DFT results

With PBEsol against the same structure, we obtain for Ti2ZnN in P63/mmc (compare: structure) an E − E_ref (PBEsol, ref: lower-energy structure in the trial report) of 42 meV atom⁻¹.

With PBEsol against the same structure, we obtain for PtTl in P6/mmm (compare: structure) an E − E_ref (PBEsol, ref: lower-energy structure in the trial report) of -16 meV atom⁻¹.